Simulation summary

crystal; space group; lab value; theory; result
rhombohedral Gd2Fe17; R-3m; saturation magnetisation 1.02 T (Th2Zn17 type, 4.2 K); r2SCAN meta-GGA; "magnetisation 1.28 T; spin polarisation at Fermi level -48 %"
Na6TiBr8; R-3m; -; r2SCAN+U+rVV10; magnetisation 0.058 T
Ba4LuMn3O12; R-3m; -; r2SCAN+U; "magnetisation 0.085 T; spin polarisation at Fermi level 95 %"
Co3Rh4; I4/mmm; -; r2SCAN meta-GGA; "magnetisation 1.29 T; spin polarisation at Fermi level -51 %"
K3CeSc2S6; C2/m; -; r2SCAN meta-GGA; magnetisation 0.039 T
Li3Mn4O8; C2/m; -; r2SCAN+U; magnetisation 0.081 T
La12Co5Pt; C2/m; -; r2SCAN+rVV10; "magnetisation 0.025 T; spin polarisation at Fermi level 12 %"
CrTa2F12; P-1; -; r2SCAN+U+rVV10; magnetisation 0.23 T
SrCuCr2O8; P-1; -; r2SCAN+U; magnetisation 0.078 T
K3AmF8; I4/mmm; -; r2SCAN meta-GGA; magnetisation 0.23 T
Tl3Ce3ZrSe8; R-3m; -; r2SCAN+rVV10; magnetisation 0.074 T
Co2Ni3Cu; P-3m1; -; r2SCAN meta-GGA; "magnetisation 1.03 T; spin polarisation at Fermi level -64 %"
Ti10AlSb5; I422; -; r2SCAN meta-GGA; "magnetisation 0.037 T; spin polarisation at Fermi level 5 %"
Li2Pb2CuB4O10; C2/c; -; r2SCAN+U; magnetisation 0.051 T
η-carbide W3Fe3C; -; -; r2SCAN meta-GGA; "magnetisation 1.02 T; spin polarisation at Fermi level 6 %"
TlPu(AsO4)2; C2/m; -; r2SCAN+U; magnetisation 0.17 T
Ba2LaMg; P4mm; -; r2SCAN meta-GGA; "magnetisation 0.044 T; spin polarisation at Fermi level 44 %"
Rb3Ce3CrSe8; R-3m; -; r2SCAN+rVV10; "magnetisation 0.12 T; spin polarisation at Fermi level 100 %"
NaInNpBr6; P-31c; -; r2SCAN+rVV10; magnetisation 0.11 T
PbNiOsO6; P312; -; r2SCAN+U; "magnetisation 0.20 T; spin polarisation at Fermi level 51 %"
SrTa2F11; Ibam; -; r2SCAN meta-GGA; "magnetisation 0.054 T; spin polarisation at Fermi level 100 %"
Fr2TaBr6; Fm-3m; -; r2SCAN+rVV10; magnetisation 0.037 T
Fe9ZnGe2; I4/mmm; -; r2SCAN meta-GGA; "magnetisation 1.84 T; spin polarisation at Fermi level -26 %"
Li3MnAl2O6; P-1; -; r2SCAN+U; magnetisation 0.40 T
PuSeS; P21/c; -; r2SCAN meta-GGA; "magnetisation 0.87 T; spin polarisation at Fermi level 88 %"
K2NaRuCl6; C2/m; -; r2SCAN+rVV10; magnetisation 0.047 T
NpH3; Cmc2_1; -; r2SCAN meta-GGA; magnetisation 0.38 T
La5Ge2Sb; I4/mcm; -; r2SCAN meta-GGA; "magnetisation 0.17 T; spin polarisation at Fermi level 48 %"
SrLa3Cu2O8; Amm2; -; r2SCAN meta-GGA; "magnetisation 0.063 T; spin polarisation at Fermi level -90 %"
K3RuCl6; P21/c; -; r2SCAN+rVV10; magnetisation 0.043 T
NaMnZrS3; Cmcm; -; r2SCAN meta-GGA; "magnetisation 0.38 T; spin polarisation at Fermi level -100 %"
LiCoScF6; P-31c; -; r2SCAN+U; magnetisation 0.33 T